First-principles data

beta-Si3N4 (space group P63/m), Hf on Si's site next to O on N's site, charge 0, spin 1/2, on the N site with 3 Si at a mean 1.73 Å, about Cs symmetry, nucleus: Si with 4 N at 1.68 to 1.76 Å, 2.95 Å from the atom with the most spin, mean of 2 alike
functional: hybrid DFT (HSE06)
remark: this charge is never the stable one
spin-up minus spin-down electron count in the atom's Voronoi cell: 0.071 electrons
atomic s spin population ρs (PAW sphere): 0.001 electrons
Np↑ − Np↓ in the atom's PAW sphere: 0.008 electrons
d-orbital spin population in the atom's PAW sphere: 0.014 electrons

Nb monomer on bare InP(110), not restricted to non-reactive adsorption
functional: rev-vdW-DF2
remark: the same calculation in r2SCAN+rVV10 missed its lab check; may include a change of the surface itself; an atom lies within the surface; it reacts with the surface, and a lower structure may well be missing; the program warned about an electronic state
−E_ads, relative to the free atom (positive for stable adsorption): 6.38 eV

Zn4SeS3 (space group P-43m), interstitial C, an ordered alloy, with the pure elements as reservoirs
functional: rev-vdW-DF2 with HSE06 band edges
remark: a lower state may be missing; not checked against measurements
formation energy (EF = Eg/2): 5.07 eV
q minimizing the formation energy E_f(q) at EF = Eg/2 above the VBM: 0.00 e

NiCl(a) → Ni(a) + Cl(a) dissociation step on the Al-terminated Ni2Al3(10-11) facet
functional: RPBE//rev-vdW-DF2
Ea from the adsorbed reactant: 0.35 eV

gallium zinc oxide (amorphous, 1 Ga per 1 Zn), O atom (neighbours Ga at 1.92 Å (which has 4 O), Zn at 2.00 Å (4 O), Zn at 2.01 Å (4 O), Zn at 2.15 Å (4 O); 3.04 Å from the defect) at an O vacancy (charge 0; the missing O was bonded to 2 Ga and 1 Zn; nearest metals Ga at 1.7 Å, Zn at 1.9 Å, Ga at 2.9 Å, Ga at 3.0 Å and Ga at 3.6 Å)
functional: LAK ΔSCF on r2SCAN geometries
remark: not checked against measurements; a learned potential made the glass; includes a lasting rearrangement of the glass
ΔBE(O 1s) relative to the O mean in the defect-free film: 0.33 eV

initially bare anatase TiO2(001), after adsorbing 10.9 HCl per nm², removal of one surface atom as TiCl4(g), 1.28 nm² cell
functional: rev-vdW-DF2//r2SCAN+rVV10
remark: not checked against measurements; a rebuilt layer, which a real surface needn't reach; an upper bound; the starting surface has a lower form
energy cost of removal at the easiest site found, with any ligands abstracted from the surface: 0.71 eV

wurtzite GaN (space group P63mc), Ge on Ga's site next to Mn on Ga's site, net spin 4 μB at charge +1 and 5 μB at charge 0
functional: DFT (r2SCAN)
mass-weighted atomic displacement between the relaxed +1 and 0 charge states: 1.25 amu^½ Å
largest atomic displacement between the +1 and 0 charge states: 0.15 Å

AsH3 adsorbed on bare Ni(111), coverage 1.20 per nm², intact
functional: RPBE
remark: at best metastable, as a reacted form is lower in r2SCAN+rVV10
shortest As-Ni bond length between adsorbate and surface: 2.32 Å